* Ti2SiGe3 [C222], neutral germanium antisite on the silicon site, 36-atom host supercell: r2SCAN meta-GGA mean outward shift of the defect site's first shell of neighbours 0.027 Å, largest shift of a host atom 0.045 Å
* NiAgAl2 [P4/mmm], (110) face, 10.2 Å thin film: MACE-MPA-0 (machine-learned potential) surface energy 1.12 J/m²
* IrCuAl2 [Cmme], silicon-for-aluminum substitution (12-fold site), substituted fraction x = 1/24: HSE06 hybrid DFT density of states within about 0.4 eV of the Fermi level 0.107 states/eV per atom
* SiGeC2 [Pmn2_1]: r2SCAN meta-GGA longitudinal speed of sound in a polycrystal 9.306 km/s, transverse speed of sound in a polycrystal 5.692 km/s, elastic Debye temperature 826.2 K
* La3Bi2Te [P-3m1], (11-20) face, 9.2 Å thin film: DFT (PBEsol) work function 3.31 eV
* ZrInSb2 [Amm2], neutral zirconium antisite on the antimony site (5-fold site), relative to the pure elements, supercell of 24 atoms: DFT (PBEsol) formation energy 1.92 eV
* CuIn2Bi2 [C2/c]: SOGGA (remark: doubtful) density of states within about 0.4 eV of the Fermi level 0.382 states/eV per atom
* FePt2Ni8 [C2/m]: PBEsol+DMFT largest lasting moment of a d shell in the paramagnet 2.621 μB, largest instantaneous moment of a d shell 2.822 μB
* WVS4 [P-3m1]: rVV10 lattice constant a 3.213 Å, lattice constant c 24.49 Å
* Ta15ScNb14C15 [P31m]: r2SCAN+SOC density of states within about 0.4 eV of the Fermi level 0.340 states/eV per atom
* Li4Sn2S5O [Cm]: MACE-MPA-0+D3(BJ) (machine-learned potential) transverse speed of sound in a polycrystal 2.295 km/s, elastic Debye temperature 284.1 K
* Mg15AuC24 [Cm]: AM05 (remark: doubtful) largest spin moment on one atom 0.004 μB
* Mn2Fe3Co4Ni3 [Cm], neutral nickel antisite on the iron site (next to 5 Co, 6 Fe and 1 Ni), relative to the pure elements, supercell of 36 atoms: r2SCAN meta-GGA (remark: doubtful: it includes the strain energy of another functional's geometry) formation energy -0.60 eV
* TaSnSe4 [C2/m]: DFT-LDA density of states within about 0.2 eV of the Fermi level 0.398 states/eV per atom
* In3Ga2Al3As8 [P222], neutral arsenic antisite on the aluminum site (site 2 of 2), 32-atom host supercell: r2SCAN meta-GGA computed gap between filled and empty levels 0.064 eV
* Y2ScAlO6 [R-3], (11-20) face, 10.9 Å thin film: HSE06 hybrid DFT ionization potential 6.94 eV
* Zr2TiSiO8 [Pm]: SevenNet-0 (machine-learned potential) (remark: doubtful: the cell and its end members may not have kept one structure) energy of mixing from ZrTiO4 and ZrSiO4 in the Pmn21 structure -3.165 meV/atom
* SrSn2Te3 [C2/m]: HSE06 hybrid DFT computed smallest direct gap 1.113 eV
* Sc4InSeS2 [P2/m]: HISS computed band gap 0.00 eV
* Y3NiIn2Ga3 [P-62m], (10-10) face, 12.3 Å thin film: DFT (PBEsol) work function 3.56 eV
* CaZnAsCl, selenium-for-chlorine substitution in a sheet, substituted fraction x = 1/8: HSE06 hybrid DFT (remark: doubtful) net spin moment of the cell 0.000 μB, largest spin moment on one atom 0.000 μB
* Hf4PdCu [P4/mmm], (110) surface, 4.5 Å film: HSE06 hybrid DFT (remark: doubtful: it includes the strain energy of another functional's geometry) surface energy 1.92 J/m²
* TiIr2 [Fd-3m]: revTPSS density of states within about 0.4 eV of the Fermi level 1.234 states/eV per atom
* Cd2Zn2S3Se [Amm2], indium-for-zinc substitution, substituted fraction x = 1/8: HSE06 hybrid DFT substitution energy 1.64 eV
* Cd3Hg2Se5 [Cm], magnesium-for-cadmium substitution (site 2 of 2), substituted fraction x = 1/9: r2SCAN meta-GGA substitution energy -1.36 eV
* PtAu15 [P-6m2], neutral gold vacancy (site 3 of 5), 32-atom host supercell: r2SCAN meta-GGA mean outward shift of the defect site's first shell of neighbours -0.050 Å, largest shift of a host atom 0.123 Å
* V3Zn2N [P4_132], (001) face, 6.5 Å thin film: PET-OMAD-S (machine-learned potential) surface energy 2.75 J/m²
* ZrPtGe [P6_3mc], (11-20) face, 4.3 Å thin film: optPBE-vdW (remark: doubtful: it includes the strain energy of another functional's geometry) surface energy 1.53 J/m²
* Pt3In2 [P6_3/mmc], lutetium-for-indium substitution (site 1 of 3), substituted fraction x = 1/16: HSE06 hybrid DFT density of states within about 0.4 eV of the Fermi level 0.157 states/eV per atom
* Cu3SbS4 [Pmn2_1], silicon-for-copper substitution (site 1 of 2), substituted fraction x = 1/12: BEEF-vdW (remark: doubtful: it includes the strain energy of another functional's geometry) substitution energy -0.47 eV
* rhombohedral Sb [R-3m], substitutional yttrium, dopant: Y, 6.25%: r2SCAN meta-GGA (remark: doubtful) lattice constant c 11.40 Å
* RhNi2Al3 [P4/mmm], (110) face, 12.3 Å thin film: HSE06 hybrid DFT work function 4.87 eV